Computed values

According to PBEsol, MgIr2Sn2 in P-3m1 has a bulk modulus B0 of 139 GPa.
According to PBEsol, Co at the Cu position (next to 6 Al and 6 Cu) in Ag2Cu2Al3 in R3m (site fraction 1/8) has a density of electronic states g(E) within roughly 0.4 eV on either side of the Fermi level of 0.351 states/eV per atom.